First-principles data

When zirconium monosulfide (ZrS) (space group F-43m) is calculated with PET-OMat-S (machine-learned potential), the energy relative to the P4/nmm structure is 509.5 meV/atom.
We ran PET-OMat-S (machine-learned potential) on CoNi (space group Pm-3m) and found that its energy relative to the P4/nmm structure is 157.4 meV/atom.
When VPO5 (space group C2/c) is calculated with LAK, the energy relative to the P4/nmm structure is 40.46 meV/atom.
We ran HSE06 on ruthenium monosilicide (RuSi) (space group P6_3/mmc) (remark: doubtful: it includes the strain energy of another functional's geometry) and found that its energy relative to the P4/nmm structure is 66.77 meV/atom.
We ran RPA@r2SCAN on B2 titanium nickelide (space group Pm-3m) and found that its energy relative to the P4/nmm structure is -75.70 meV/atom.
When SnTe3 (space group Cmcm) is calculated with LDA (VWN) (remark: doubtful: it includes the strain energy of another functional's geometry), the energy relative to the P4/nmm structure is 30.36 meV/atom.
When NaHSe (space group P4mm) is calculated with HSE06+D3(BJ) (remark: doubtful: it includes the strain energy of another functional's geometry), the energy relative to the P4/nmm structure is 67.27 meV/atom.
We ran MACE-MPA-0 (machine-learned potential) on zinc-blende tungsten monocarbide and found that its energy relative to the P4/nmm structure is 207.0 meV/atom.
We ran HSE06 on CuPt-ordered In2AsSb (space group R3m) (remark: doubtful: it includes the strain energy of another functional's geometry) and found that its energy relative to the P4/nmm structure is -244.9 meV/atom.
When FeAlGe (space group I4mm) is calculated with WC (remark: doubtful: it includes the strain energy of another functional's geometry), the energy relative to the P4/nmm structure is 74.77 meV/atom.
When stannous sulfide (SnS) (space group Pmn2_1) is calculated with rev-vdW-DF2, the energy relative to the P4/nmm structure is -104.6 meV/atom.
When ZrHfCu (space group I4mm) is calculated with MS2 (remark: doubtful: it includes the strain energy of another functional's geometry), the energy relative to the P4/nmm structure is -1.76 meV/atom.
We ran optB88-vdW on Ca3Y (space group P4/mmm) (remark: doubtful: it includes the strain energy of another functional's geometry) and found that its energy relative to the P4/nmm structure is 57.42 meV/atom.
When HfMoNb (space group P3m1) is calculated with HSE06 (remark: doubtful: it includes the strain energy of another functional's geometry), the energy relative to the P4/nmm structure is 26.56 meV/atom.
We ran OFR2 on europium diselenide (EuSe2) (space group I4/mmm) (remark: doubtful: it includes the strain energy of another functional's geometry) and found that its energy relative to the P4/nmm structure is 12.81 meV/atom.